Computed values

## TiMnSiO$_5$ [C2/c]
r2SCAN+U results
remark: without LO-TO splitting
highest optical phonon frequency at Γ: 996 1/cm

## MgHg2CdSe4 [I-42m]
DFT-HSE06 results
calculated band-gap energy: 1.13 eV

## IrLaSr$_4$ [I4/m]
DFT-r2SCAN results
crystal density: 4.14 g/cm^3
signed distance to the hull of all other phases (positive above): 14 meV per atom
cohesive energy: 3.29 eV atom⁻¹
density of states at the Fermi energy: 0.78 per eV per atom

## Lu$_2$O$_4$ [P$\bar{3}$m1]
DFT-HSE06 results
calculated minimum vertical gap between the valence and conduction bands: 4.89 eV